CdHg5Te6 [P31m], strained +0.75% in shear between [1-100] and [0001]; PBEsol; mean distance to the nearest neighbour 2.818 Å; shortest distance from Hg to its first shell of neighbours 2.819 Å; longest distance from Hg to its first shell of neighbours 2.827 Å
Al3P2As [P3m1], -0.75% [1-100] uniaxial strain; GFN1-xTB (tight binding); energy relative to the unstrained cell 0.354 meV/atom; uniaxial stress, positive in tension -0.709 GPa
W3MoO8 [Imm2]; PBE; hole mass (harmonic mean over directions) 0.490 m_e
WMoS4 [R3m], +2% biaxial strain in the (0001) plane; PBE+D3(BJ); hole mass (harmonic mean over directions) 0.576 m_e; energy relative to the unstrained cell 11.55 meV/atom; mean in-plane stress, positive in tension 5.417 GPa